Simulation summary

compound  system  method  remark  shortest Si–N bond [angstrom]  max. Si-N bond distance [angstrom]  bond length between surface Si and adsorbate F [angstrom]
amorphous Si3N4 slab terminated by NH2 (4.3 nm⁻²) and NH (4.3 nm⁻²)  surface Si atom (bonded to 4 N, and to F of the adsorbate; 1.7 Å below the adsorbate-free surface's top heavy atom) beside intact adsorbed WF6, surface coverage 0.86 nm⁻²  r2SCAN+rVV10  one small patch, and a learned potential made the glass; the surface is metastable, as it has a lower form; partly dissociated, with a bond stretched by over 18%  1.73  1.86  1.81